Calculated properties

Hf3Zn2 (P4/mmm, tetragonal) | WC (remark: doubtful: it includes the strain energy of another functional's geometry) | formation energy -0.2 eV/atom